Calculated properties

Within spin-polarized r²SCAN+rVV10 on geometries relaxed without spin, a shorted capacitor of polar (Pca21) HfO2 (001) between CoAl(110) electrodes (8 cation planes thick, CsCl-type CoAl strained to fit the film, abrupt single-domain model, polarization counted from cubic fluorite) (remark: the same calculation in r2SCAN+rVV10 missed its lab check; the electrode is strained by up to 7.3%; includes any change in the interface's bonding) is found to have a change in electron Schottky barrier height on polarization reversal (P away from minus toward the electrode) of -1.35 eV.

Within r2SCAN, B bound to the Si vacancy in hexagonal TaSi₂ (tantalum disilicide) (P6₂22, No. 180) (B next to 7 Si and 5 Ta) (remark: rough, from a coarse k-mesh) is found to have a defect relaxation volume of -5.5 Å³.

The reaction O-SnMe(NMe2)2* + O3 → O-Sn(NMe2)2(OOOMe)* (oxidant's insertion; following O-H* + SnMe(NMe2)3 → O-SnMe(NMe2)2* + HNMe2; the grafted Sn is bonded to one O of the surface) on α-cristobalite SiO2(101) with 4.9 single silanols per nm² (1.63 nm² cell) was studied in RPBE//r²SCAN+rVV10 (remark: not checked against measurements; a spin crossing wasn't calculated; a structure isn't fully relaxed; its electronic state is in doubt; one determinant describes ozone poorly), where its transition-state energy relative to the separated reactants equals 0.78 eV and its reverse barrier height Eb,rev equals 2.14 eV.

Within DD-RSH-CAM, Ir on Cd's site in zinc-blende CdS (F-43m) is found to have a closest iridium–sulfur distance, charge state 0 of 2.42 Å and an Ir dopant offset from the lattice site at q = 0 of 0.03 Å.

Within r2SCAN, the 10 O atoms (those within 4 Å of the defect) at interstitial H (charge -1; as H on metal; nearest metals Ga at 1.7 Å, Ga at 2.0 Å, In at 3.1 Å, In at 3.1 Å and In at 3.3 Å) in indium gallium oxide (amorphous, 1 In per 1 Ga) (remark: not checked against measurements; a learned potential made the glass; usually not the lowest form at this charge; without the cell's charged background, about 0.2 eV higher per unit of positive charge) is found to have an average defect-induced change in the initial-state O 1s binding energy of the same atoms of -0.19 eV.

Within r²SCAN-D4//ωB97X-D3(BJ), the initial complex formed by CuI and SiH₂Cl₂ en route to Cu(SiHCl₂) and HI via gas-phase silylation (singlet) (remark: not checked against measurements) is found to have a relative enthalpy ΔH at 298 K (isolated reactants taken as zero) of -95.5 kJ mol⁻¹.

Within HSE06 on r²SCAN geometries, Cd-substituted cubic BN (F-43m) ([Cd] = 2.7×10²¹ cm⁻³, 3.12% of B sites) (periodic array of neutral dopants, at the undoped r2SCAN lattice, no spin-orbit coupling) (remark: not checked against measurements; the valence band edge is ill-defined) is found to have a computed majority-spin in-gap impurity band centroid above the valence band edge of 0.32 eV, a computed lower edge of the spin-up (majority) impurity band in the bandgap relative to EV of 0.21 eV, a computed top of the majority-spin in-gap impurity band relative to the VBM of 0.51 eV, a filling fraction of the dopant-induced majority-spin band in the gap of 100 %, a weight of the majority-spin in-gap impurity states on the Cd site of 18 % and a contribution from the neighbours of Cd to the impurity band in the band gap (majority spin) of 39 %.

Within HSE06 on r²SCAN geometries, a Zn atom (bonded to 6 O at 1.98 to 2.47 Å) in amorphous Ga-Zn oxide (Ga:Zn = 2:1) (defect-free, quenched sample 3) (remark: such values missed their lab check; a learned potential made the glass) is found to have a ⁶⁷Zn quadrupole coupling constant (C_Q) of 19.7 MHz.

the aqueous cleavage of the In-P bond of In(OH)2(H2O)-PH2 (a cluster model of InP) by water (4 further explicit waters, in pure water, hydrolysis) was studied in PBE0-D3(BJ)/SMD//B3LYP-D4 (remark: this method missed its lab check; includes the metal's uptake of water; the metal may hold too few waters), where its reactant-complex free energy at 25 °C, referenced to the free reactants equals -11.2 kJ mol⁻¹.

Within RPBE, S diffusion along the coincidence interface between Cu (111) and the O-terminated (0001) face of α-quartz SiO₂ (matched at 4:1 surface cells, rotated by 0°, SiO2 strained by 2.8% and 2.8%) (remark: the same calculation in r2SCAN missed its lab check; an idealized interface; may depend on the cell's width) is found to have a migration activation energy Em of interstitial(cy) S parallel to [1̄01] of 1.03 eV and a migration activation energy Em of interstitial(cy) S parallel to [12̄1] of 1.31 eV.

A C atom (in C7H9; bonded to H and 2 C, and to Ru of the surface; one of 4 alike) of the adsorbed product of the step Ru(EtCp)2 → Ru(EtCp)* + EtCp* on bare Ru(0001) (coverage 0.99 per nm²) was studied in PBEsol ΔSCF on r²SCAN+rVV10 geometries (remark: its lab check passed, but had no case like this; the product may have lower forms), where its C 1s BE (vs. EF, one-point calibration to experiment) equals 284.12 eV.

interstitial Cl in amorphous Ga-Zn oxide (Ga:Zn = 5:1) was studied in HSE06 (remark: a learned potential made the glass; not checked against measurements; a lower hop is often missed; one hop doesn't show how mobile it is), where its site-to-site standard deviation of the lowest single-hop migration barrier of Cl in charge state -1 equals 0.51 eV.

a single Ag adatom on bare RuAl(110) was studied in RPBE (remark: the same calculation in r2SCAN+rVV10 missed its lab check on barriers), where its lowest hopping diffusion barrier equals 0.207 eV.

Dissolved Sn in MoC (P-6m2) (rich limits set by the pure elements or spontaneous vacancies, ignoring other compounds) was studied in PBEsol on r²SCAN geometries (remark: the same calculation in r2SCAN missed its lab check; this route is in doubt), where its Q (V_Mo mechanism, equilibrium, Mo-rich, from the most stable site) equals 9.08 eV, its equilibrium Ea for C-vacancy-assisted diffusion from the ground-state site, Mo-rich equals 6.57 eV, its equilibrium Ea for Mo-vacancy-assisted diffusion from the ground-state site, C-rich equals 8.63 eV and its Q (V_C mechanism, equilibrium, C-rich, from the most stable site) equals 7.92 eV.

Within r²SCAN+rVV10//rev-vdW-DF2, the Pt(111) surface with a 2,4-pentanedionate adlayer (1.29 nm² cell, acac: acetylacetonate) (remark: not checked against measurements) is found to have an adsorbate formation energy, averaged over all adsorbates at 0.8/nm², with respect to CH₄(g), H₂O(g) and H₂(g) of 5.15 eV, an adsorbate formation energy, averaged over all adsorbates at 1.6/nm², with respect to CH₄(g), H₂O(g) and H₂(g) of 5.15 eV, an adsorbate formation energy, averaged over all adsorbates at 2.3/nm², with respect to CH₄(g), H₂O(g) and H₂(g) of 5.18 eV, an adsorbate formation energy, averaged over all adsorbates at 3.1/nm², with respect to CH₄(g), H₂O(g) and H₂(g) of 5.56 eV and an adsorbate formation energy, averaged over all adsorbates at 4.7/nm², with respect to CH₄(g), H₂O(g) and H₂(g) of 6.04 eV.

the gas-phase oxygen transfer Ir(acac)(cod) + N2O → IrO(acac)(cod) + N2 (acac: acetylacetonate, cod: 1,5-cyclooctadiene) was studied in ωB97M-V//ωB97X-D3(BJ) (remark: this method missed its lab check on activation energies; strong spin-orbit coupling is left out; a far lower saddle may exist), where its activation enthalpy at 298 K relative to the separated reactants on the triplet surface equals 147.4 kJ mol⁻¹.

The 12 non-hydroxyl O atoms (those within 4 Å of the defect) at interstitial H (charge -1; as a hydroxyl; nearest metals Zn at 2.3 Å, Ga at 2.6 Å, In at 2.7 Å, In at 2.7 Å and In at 2.8 Å) in amorphous In-Ga-Zn-O (In:Ga:Zn = 1:2:1) was studied in r2SCAN (remark: not checked against measurements; a learned potential made the glass; metals trap two of the electrons, and in HSE06 such forms are almost never as stable as charge +1; includes a lasting rearrangement of the glass; without the cell's charged background, about 0.2 eV higher per unit of positive charge), where its average defect-induced change in the initial-state O 1s binding energy of the same atoms equals 0.04 eV.

A Zn atom (bonded to 4 O; 2.52 Å from the defect) at interstitial H (charge +1; as a hydroxyl; nearest metals In at 2.5 Å, Zn at 2.5 Å, Zn at 2.5 Å, Ga at 2.8 Å and Zn at 3.1 Å) in amorphous InGaZnO4 was studied in HSE06 on r²SCAN geometries (remark: such values missed their lab check; a learned potential made the glass), where its ⁶⁷Zn quadrupole coupling constant (C_Q) equals 13.9 MHz.

An O atom (neighbours Zn at 1.99 Å (which has 4 O), Zn at 2.02 Å (3 O), In at 2.08 Å (4 O), Zn at 2.20 Å (4 O); 2.52 Å from the defect) at an O vacancy holding one H (charge +1; as H on metal; the missing O was bonded to 1 In and 3 Zn; nearest metals Zn at 1.7 Å, In at 1.9 Å, Zn at 2.2 Å, Zn at 2.7 Å and In at 3.3 Å) in indium zinc oxide (amorphous, 1 In per 2 Zn) was studied in LAK ΔSCF on r²SCAN geometries (remark: not checked against measurements; a learned potential made the glass; without the cell's charged background, about 0.2 eV higher per unit of positive charge), where its O 1s core-level shift (CLS) from the mean O binding energy in the pristine film equals 0.34 eV.

Within ωB97M-V//r²SCAN+rVV10, the etch reaction ZnCl2(s) + 2 H(Me2amd)(g) → Zn(Me2amd)2(g) + 2 HCl(g) (Me2amd = N,N'-dimethylacetamidinate) of crystalline ZnCl₂ (Pna21) (remark: only r2SCAN+rVV10 has a lab check's verdict) is found to have an overall ΔE per removed atom of 2.89 eV.

Within r²SCAN+rVV10//rev-vdW-DF2, the reaction Ni(dmap)* → Ni* + dmap* on Ni/Si-terminated NiSi(010) (axes b < a < c) (dmap: 1-dimethylamino-2-propoxide) (remark: the same calculation in rev-vdW-DF2 missed its lab check) is found to have a forward activation barrier from the adsorbed reactant of 0.80 eV.

Si dangling bond back-bonded to two Si and one O near the HfO₂/Si(001) interface (0.6 Å into the Si from interface 2, the lower (001) face of Si against HfO2, total charge 0, reaction: Si• + H2 → Si-H + H) was studied in LC-ωPBE (remark: one path at one site in one model; the same calculation in HSE06 missed its lab check), where its reaction energy from isolated reactants to isolated products equals 0.83 eV.

Within rev-vdW-DF2, the band of the W-C stretch of CH bonded to two C and W (mixed with the skeletal bend at CH bonded to two C and W; skeletal bend at C bonded to two C, N and two W; the higher in wavenumber of 2 such; one mode per cell) at the reacting site after the step aniline → NHPh* + H* (aniline dissociates at a bond to H) on bare (110)-oriented W (1.1 nm² cell) (remark: such values missed their lab check in r2SCAN+rVV10; the product may have lower forms) is found to have a wave number (harmonic) of 524 cm-1.

Within r²SCAN+rVV10, the band of the free N-H stretch of hydrogen-bonded NH2 bonded to Al (one mode per cell) at the reacting site before the step N-H* + N-Hf(NH2)3* → (N)2Hf(NH2)2* + NH3 (earlier: HfCl4 binds at N-H and loses Cl as HCl, then NH3 replaces the grafted group's Cl with NH2, releasing HCl (three times)) on NH₂/H-terminated AlN(101̄0) (one NH₂ on each surface Al, one H on each surface N) (0.9 nm² cell) (remark: not checked against measurements) is found to have an IR band intensity per simulation cell (electric field along the surface normal) of 0.0 km/mol.

An In atom (neighbours O at 2.06, 2.12, 2.13 and 2.31 Å; nearest metal Ga at 3.11 Å; 2.02 Å from the defect) with the most spin in its sphere at an O vacancy (charge +1; the missing O was bonded to 1 In and 2 Ga; nearest metals Ga at 2.0 Å, In at 2.0 Å, Ga at 2.5 Å, Ga at 3.0 Å and Ga at 3.4 Å) in indium gallium oxide (amorphous, 1 In per 2 Ga) was studied in HSE06 on r²SCAN geometries (remark: not checked against measurements; a learned potential made the glass; this method's Ga and In couplings were 30 to 70% too small in two measured radicals; the isotropic part lacks core polarization; this form is never the stable one in HSE06), where its ¹¹⁵In hyperfine tensor average (Axx + Ayy + Azz)/3 equals 3535 MHz, its ¹¹⁵In hyperfine interaction along the principal axis of weakest coupling equals 3444 MHz, its principal value of A(¹¹⁵In) with the second-largest magnitude equals 3450 MHz and its strongest principal hyperfine coupling to the indium-115 nucleus equals 3711 MHz.

Ge (Fd-3m) with Ti on 0.781% of the Ge sites (3.4×10²⁰ cm⁻³) (periodic array of neutral dopants, at the undoped r2SCAN lattice, no spin-orbit coupling, conduction band edge taken at L) was studied in TASK on r²SCAN geometries (remark: not checked against measurements), where its undoped-host Γ-valley offset EΓ − Ec equals -0.077 eV, its doping-induced shift of the Γ valley relative to the conduction band edge equals 0.009 eV, its undoped-host conduction valley offset from the CBM at 0.81 along Γ→X equals 0.439 eV and its energy shift upon doping of the conduction valley at 0.81 of the Γ–X distance, measured from the band edge equals 0.073 eV.

Decohesion at a (111) layer of silver atoms substituting for copper in cubic Cu (copper) (Fm3̄m, No. 225) (18.09 Ag per nm² or 1 per primitive cell of the plane, neutral cell, cut between atomic planes 2.06 Å apart) was studied in r²SCAN+rVV10 on r²SCAN geometries (remark: the same calculation in r2SCAN missed its lab check), where its change in relaxed work of separation per Ag atom (bulk-to-surface segregation energy, negative if embrittling) equals -0.35 eV and its relative shift of the relaxed separation work from the pure-crystal value equals -26.9 %.

Within DD-r²SCAN, the Fᵢ-Pt_Si complex in diamond cubic silicon (net spin 1 μB at charge 0 and 0 μB at charge -1, in a metastable form at charge 0) (remark: such barriers missed their lab check, and real ones can be far lower) is found to have a ΔEb for e⁻ capture (Marcus), initial charge state 0 of 0.52 eV and a Marcus hole-capture barrier, q = -1 of 0.29 eV.

the formation of MoHBr₄I from MoBr₄ and HI by gas-phase oxidative addition was studied in PW6B95-D3(BJ) on a saddle from the learned potential OrbMol-v2 (remark: not checked against measurements; DFT didn't confirm this saddle), where its relative electronic energy ΔE of the singlet TS (separated reactants as zero) equals 91.2 kJ mol⁻¹ and its triplet-path TS energy relative to the isolated reactants (electronic, no ZPE) equals 126.2 kJ mol⁻¹.

initially bare NiAl(110), after adsorbing 26.0 O per nm² (0.92 nm² cell) was studied in rev-vdW-DF2//r²SCAN+rVV10 (remark: a rebuilt layer, which a real surface needn't reach; its electronic state is in doubt; r2SCAN+rVV10 missed its lab check on level shifts), where its surface work function equals 6.13 eV and its change in work function from the unmodified surface equals 1.25 eV.

Within RPBE on rescaled r²SCAN geometries, a free-standing wire, 0.64 nm across and running along [110], of cubic Mo₃Al (Pm3̄n, No. 223) (15 atoms per repeat, as Al4Mo11, 300 K, current along the wire) (remark: not checked against measurements) is found to have a ballistic conductance Gb with EF shifted by -0.2 eV of 1.83 G₀, a ballistic conductance Gb with EF shifted by -0.1 eV of 1.19 G₀, a ballistic conductance Gb with EF shifted by +0.1 eV of 2.47 G₀ and a ballistic conductance Gb with EF shifted by +0.2 eV of 2.52 G₀.

The etch step *GaF2 + HF(g) → *GaF2-F + H (on 1 P), where F is shared with Ga (HF splitting its H-F bond; once the site has reacted with 2 HF) on unpassivated GaP(110) surface (1.25 nm² cell) was studied in HSE06-D3(BJ)//r²SCAN+rVV10 (remark: not checked against measurements), where its E_ads before reaction (negative = bound) equals -0.75 eV and its reaction energy with the separated reactants as the zero of energy equals -0.74 eV.